Calculated properties

Ni2Pd8Al (space group C2/m) | r²SCAN | PDOS(E$_F$) of nickel 3d orbitals per eV per atom of Ni 1.07 | PDOS(E$_F$) of palladium 4d orbitals per eV per atom of Pd 0.63 | PDOS(E$_F$) of aluminum 3p orbitals per eV per atom of Al 0.22
orthorhombic Hf$_2$PdPt (space group Amm2) | r²SCAN | PDOS(E$_F$) of hafnium 5d orbitals per eV per atom of Hf 0.60 | PDOS(E$_F$) of palladium 4d orbitals per eV per atom of Pd 0.093 | PDOS(E$_F$) of platinum 5d orbitals per eV per atom of Pt 0.11
tetragonal CCoInSc$_2$ (space group P4/mmm) | r²SCAN | PDOS(E$_F$) of scandium 3d orbitals per eV per atom of Sc 0.57 | PDOS(E$_F$) of cobalt 3d orbitals per eV per atom of Co 0.68 | PDOS(E$_F$) of indium 5s orbitals per eV per atom of In 0.020 | PDOS(E$_F$) of indium 5p orbitals per eV per atom of In 0.32 | PDOS(E$_F$) of carbon 2p orbitals per eV per atom of C 0.15
orthorhombic CuLaPtY (space group Amm2) | r²SCAN | PDOS(E$_F$) of lanthanum 5d orbitals per eV per atom of La 1.03 | PDOS(E$_F$) of lanthanum 4f orbitals per eV per atom of La 0.11 | PDOS(E$_F$) of yttrium 4d orbitals per eV per atom of Y 0.91 | PDOS(E$_F$) of platinum 5d orbitals per eV per atom of Pt 0.12 | PDOS(E$_F$) of copper 3d orbitals per eV per atom of Cu 0.068
tetragonal Au$_4$Ca$_2$InZn$_3$ (space group P$\bar{4}$m2) | r²SCAN | PDOS(E$_F$) of calcium 3d orbitals per eV per atom of Ca 0.49 | PDOS(E$_F$) of gold 5d orbitals per eV per atom of Au 0.069 | PDOS(E$_F$) of zinc 3d orbitals per eV per atom of Zn 0.006 | PDOS(E$_F$) of indium 5s orbitals per eV per atom of In 0.063 | PDOS(E$_F$) of indium 5p orbitals per eV per atom of In 0.70
V2MoGe (space group P42/mmc) | r²SCAN | PDOS(E$_F$) of vanadium 3d orbitals per eV per atom of V 0.55 | PDOS(E$_F$) of molybdenum 4d orbitals per eV per atom of Mo 0.27 | PDOS(E$_F$) of germanium 4s orbitals per eV per atom of Ge 0.006 | PDOS(E$_F$) of germanium 4p orbitals per eV per atom of Ge 0.067
hexagonal Al$_3$PdPt$_2$Zr$_3$ (space group P$\bar{6}$2m) | r²SCAN | PDOS(E$_F$) of zirconium 4d orbitals per eV per atom of Zr 0.41 | PDOS(E$_F$) of palladium 4d orbitals per eV per atom of Pd 0.064 | PDOS(E$_F$) of platinum 5d orbitals per eV per atom of Pt 0.14 | PDOS(E$_F$) of aluminum 3p orbitals per eV per atom of Al 0.12
LaCoAl2 (space group Cmcm) | r²SCAN | PDOS(E$_F$) of lanthanum 5d orbitals per eV per atom of La 0.46 | PDOS(E$_F$) of lanthanum 4f orbitals per eV per atom of La 0.051 | PDOS(E$_F$) of cobalt 3d orbitals per eV per atom of Co 0.47 | PDOS(E$_F$) of aluminum 3p orbitals per eV per atom of Al 0.25
rhombohedral PSeYZr (space group R3m) | r²SCAN | PDOS(E$_F$) of yttrium 4d orbitals per eV per atom of Y 0.29 | PDOS(E$_F$) of zirconium 4d orbitals per eV per atom of Zr 0.65 | PDOS(E$_F$) of phosphorus 3p orbitals per eV per atom of P 0.031 | PDOS(E$_F$) of selenium 4p orbitals per eV per atom of Se 0.041
orthorhombic GeMnTb (space group Pnma) | r²SCAN | PDOS(E$_F$) of terbium 5d orbitals per eV per atom of Tb 0.63 | PDOS(E$_F$) of manganese 3d orbitals per eV per atom of Mn 0.59 | PDOS(E$_F$) of germanium 4s orbitals per eV per atom of Ge 0.012 | PDOS(E$_F$) of germanium 4p orbitals per eV per atom of Ge 0.090
cubic Co$_4$Si$_4$Sr$_3$ (space group I$\bar{4}$3m) | r²SCAN | PDOS(E$_F$) of strontium 4d orbitals per eV per atom of Sr 0.36 | PDOS(E$_F$) of cobalt 3d orbitals per eV per atom of Co 0.73 | PDOS(E$_F$) of silicon 3p orbitals per eV per atom of Si 0.34
orthorhombic B$_6$Fe$_2$La (space group Immm) | r²SCAN | PDOS(E$_F$) of lanthanum 5d orbitals per eV per atom of La 0.17 | PDOS(E$_F$) of lanthanum 4f orbitals per eV per atom of La 0.094 | PDOS(E$_F$) of iron 3d orbitals per eV per atom of Fe 0.75 | PDOS(E$_F$) of boron 2p orbitals per eV per atom of B 0.12
hexagonal HfIn$_3$Ti$_3$ (space group P6$_3$/m) | r²SCAN | PDOS(E$_F$) of hafnium 5d orbitals per eV per atom of Hf 0.57 | PDOS(E$_F$) of titanium 3d orbitals per eV per atom of Ti 0.57 | PDOS(E$_F$) of indium 5s orbitals per eV per atom of In 0.008 | PDOS(E$_F$) of indium 5p orbitals per eV per atom of In 0.11
monoclinic niobium triselenide (NbSe$_3$) (space group P2$_1$/m) | r²SCAN+rVV10 | PDOS(E$_F$) of niobium 4d orbitals per eV per atom of Nb 0.21 | PDOS(E$_F$) of selenium 4p orbitals per eV per atom of Se 0.15
hexagonal Co$_3$Cr$_2$Ir$_3$ (space group P$\bar{6}$m2) | r²SCAN | PDOS(E$_F$) of chromium 3d orbitals per eV per atom of Cr 0.60 | PDOS(E$_F$) of cobalt 3d orbitals per eV per atom of Co 0.79 | PDOS(E$_F$) of iridium 5d orbitals per eV per atom of Ir 0.40
monoclinic C$_3$Cr$_4$Sc$_2$Si$_3$ (space group C2/c) | r²SCAN | PDOS(E$_F$) of scandium 3d orbitals per eV per atom of Sc 0.26 | PDOS(E$_F$) of chromium 3d orbitals per eV per atom of Cr 0.43 | PDOS(E$_F$) of silicon 3p orbitals per eV per atom of Si 0.086 | PDOS(E$_F$) of carbon 2p orbitals per eV per atom of C 0.062
tetragonal IrPd$_3$Sn$_4$Sr$_2$ (space group P$\bar{4}$m2) | r²SCAN | PDOS(E$_F$) of strontium 4d orbitals per eV per atom of Sr 0.41 | PDOS(E$_F$) of iridium 5d orbitals per eV per atom of Ir 0.92 | PDOS(E$_F$) of palladium 4d orbitals per eV per atom of Pd 0.27 | PDOS(E$_F$) of tin 5s orbitals per eV per atom of Sn 0.049 | PDOS(E$_F$) of tin 5p orbitals per eV per atom of Sn 0.48
NaCl-type thorium monoselenide | r²SCAN+rVV10 | PDOS(E$_F$) of thorium 6d orbitals per eV per atom of Th 0.75 | PDOS(E$_F$) of thorium 5f orbitals per eV per atom of Th 0.51 | PDOS(E$_F$) of selenium 4p orbitals per eV per atom of Se 0.039
tetragonal AlCoNi$_2$ (space group I4/mmm) | r²SCAN | PDOS(E$_F$) of nickel 3d orbitals per eV per atom of Ni 0.28 | PDOS(E$_F$) of cobalt 3d orbitals per eV per atom of Co 0.57 | PDOS(E$_F$) of aluminum 3p orbitals per eV per atom of Al 0.21
hexagonal AgAu$_3$In$_3$Pd$_2$ (space group P$\bar{6}$2m) | r²SCAN | PDOS(E$_F$) of palladium 4d orbitals per eV per atom of Pd 0.22 | PDOS(E$_F$) of silver 4d orbitals per eV per atom of Ag 0.039 | PDOS(E$_F$) of gold 5d orbitals per eV per atom of Au 0.079 | PDOS(E$_F$) of indium 5s orbitals per eV per atom of In 0.079 | PDOS(E$_F$) of indium 5p orbitals per eV per atom of In 0.31
trigonal MgRh$_2$Si$_2$Y (space group P$\bar{3}$m1) | r²SCAN | PDOS(E$_F$) of yttrium 4d orbitals per eV per atom of Y 0.46 | PDOS(E$_F$) of rhodium 4d orbitals per eV per atom of Rh 0.42 | PDOS(E$_F$) of silicon 3p orbitals per eV per atom of Si 0.35
tetragonal ordered K$_{0.5}$Li$_{0.5}$Se (space group I$\bar{4}$2d) | r²SCAN+rVV10 | PDOS(E$_F$) of selenium 4p orbitals per eV per atom of Se 0.25
HfPd9Sn2 (space group P4/mmm) | r²SCAN | PDOS(E$_F$) of hafnium 5d orbitals per eV per atom of Hf 0.20 | PDOS(E$_F$) of palladium 4d orbitals per eV per atom of Pd 0.083 | PDOS(E$_F$) of tin 5s orbitals per eV per atom of Sn 0.048 | PDOS(E$_F$) of tin 5p orbitals per eV per atom of Sn 0.28
Sc3Mg2Al (space group P-3m1) | r²SCAN | PDOS(E$_F$) of scandium 3d orbitals per eV per atom of Sc 1.35 | PDOS(E$_F$) of aluminum 3p orbitals per eV per atom of Al 0.24
orthorhombic HoNiSi$_2$ (space group Cmcm) | r²SCAN | PDOS(E$_F$) of holmium 5d orbitals per eV per atom of Ho 0.46 | PDOS(E$_F$) of nickel 3d orbitals per eV per atom of Ni 0.31 | PDOS(E$_F$) of silicon 3p orbitals per eV per atom of Si 0.19
tetragonal FeMg$_2$Sc$_2$ (space group I4/mmm) | r²SCAN | PDOS(E$_F$) of scandium 3d orbitals per eV per atom of Sc 0.54 | PDOS(E$_F$) of iron 3d orbitals per eV per atom of Fe 1.13
orthorhombic FeGe$_2$Mn$_3$ (space group Ibam) | r²SCAN | PDOS(E$_F$) of manganese 3d orbitals per eV per atom of Mn 0.73 | PDOS(E$_F$) of iron 3d orbitals per eV per atom of Fe 0.75 | PDOS(E$_F$) of germanium 4s orbitals per eV per atom of Ge 0.025 | PDOS(E$_F$) of germanium 4p orbitals per eV per atom of Ge 0.45
orthorhombic Ba$_2$GeSbTe$_5$ (space group Cmc2$_1$) | r²SCAN+rVV10 | PDOS(E$_F$) of barium 5d orbitals per eV per atom of Ba 0.023 | PDOS(E$_F$) of germanium 4s orbitals per eV per atom of Ge 0.15 | PDOS(E$_F$) of germanium 4p orbitals per eV per atom of Ge 0.053 | PDOS(E$_F$) of antimony 5s orbitals per eV per atom of Sb 0.011 | PDOS(E$_F$) of antimony 5p orbitals per eV per atom of Sb 0.030 | PDOS(E$_F$) of tellurium 5s orbitals per eV per atom of Te 0.004
Sr2Ca5Sn3N2 (space group Cmmm) | r²SCAN | PDOS(E$_F$) of strontium 4d orbitals per eV per atom of Sr 0.050 | PDOS(E$_F$) of calcium 3d orbitals per eV per atom of Ca 0.047 | PDOS(E$_F$) of tin 5s orbitals per eV per atom of Sn 0.023 | PDOS(E$_F$) of tin 5p orbitals per eV per atom of Sn 0.17 | PDOS(E$_F$) of nitrogen 2p orbitals per eV per atom of N 0.029
Hf2PdPt3 (space group Pmc21) | r²SCAN | PDOS(E$_F$) of hafnium 5d orbitals per eV per atom of Hf 0.39 | PDOS(E$_F$) of palladium 4d orbitals per eV per atom of Pd 0.16 | PDOS(E$_F$) of platinum 5d orbitals per eV per atom of Pt 0.12
tetragonal Mn$_2$Ta$_3$ (space group P4/mmm) | r²SCAN | PDOS(E$_F$) of tantalum 5d orbitals per eV per atom of Ta 0.28 | PDOS(E$_F$) of manganese 3d orbitals per eV per atom of Mn 0.25
orthorhombic Au$_2$SiSr (space group Cmcm) | r²SCAN | PDOS(E$_F$) of strontium 4d orbitals per eV per atom of Sr 0.40 | PDOS(E$_F$) of gold 5d orbitals per eV per atom of Au 0.075 | PDOS(E$_F$) of silicon 3p orbitals per eV per atom of Si 0.41